FeCo6 (C2/m)
functional: r2SCAN, with independent particles
film's extinction coefficient k at 248 nm: 2.41
film's refractive index n at 248 nm: 0.98

NiPtF6 (R-3)
functional: r2SCAN with the gap of HSE06, with independent particles
film's extinction coefficient k at 248 nm: 0.56
film's refractive index n at 248 nm: 2.20